Computed values

Calculations on TiTe4 [P4/mcc] with PET-OMAD-S (machine-learned potential) yield a formation energy per atom of -0.47 eV/atom.
With DFT-LDA, we obtain for tetragonal LaVO₄ [#141] a formation energy per atom of -3.34 eV/atom.
With DFT (r2SCAN), we obtain for As1 In6 N2 P3 [#156] a formation energy per atom of -0.11 eV/atom.
Calculations on Al1 Ga1 In2 S4 [#1] with DFT (r2SCAN) yield a formation energy per atom of -0.82 eV/atom.
With vdW-DF-cx, we obtain for NbFeCoSi [F-43m] a formation energy per atom of -0.42 eV/atom.
Calculations on Bi2 Ga1 In2 P1 [#156] with hybrid DFT (HSE06) (remark: doubtful: it includes the strain energy of another functional's geometry) yield a formation energy per atom of -0.08 eV/atom.
With PET-OMat-S (machine-learned potential), we obtain for Cl6 Rb2 Ti1 [#164] a formation energy per atom of -1.98 eV/atom. As measured, Cl6 Rb2 Ti1 (Fm-3m) has a formation enthalpy of -1767 kJ/mol, or -2.035 eV/atom.
Calculations on Al5 Ga1 Sn1 [#123] with r²SCAN+SOC yield a formation energy per atom of 0.20 eV/atom.
With DFT-LDA, we obtain for Mo3WS12 [P4] (remark: doubtful: it includes the strain energy of another functional's geometry) a formation energy per atom of -0.46 eV/atom.
With SevenNet-l3i5 (machine-learned potential), we obtain for Mn5 S1 Se3 Te1 [#160] (remark: not the ground state) a formation energy per atom of -0.34 eV/atom.
With DFT (r2SCAN), we obtain for Cs2 Na2 S1 Te1 [#99] a formation energy per atom of -1.24 eV/atom.
Calculations on KLi2F3 [Immm] with AM05 yield a formation energy per atom of -3.03 eV/atom.
With optB88-vdW, we obtain for Au2 In1 Si3 [#115] a formation energy per atom of 0.22 eV/atom.
With PBEsol+D3(BJ), we obtain for In2TeSSe [Cc] (remark: doubtful: it relaxed to a cell whose proportions differ from the given one's by over 8%) a formation energy per atom of -0.38 eV/atom.
With r²SCAN+rVV10, we obtain for Al2SiGeTe6 [Cm] a formation energy per atom of -0.31 eV/atom.
Calculations on Pd2 Ta1 [#71] with DFT (r2SCAN) yield a formation energy per atom of -0.46 eV/atom.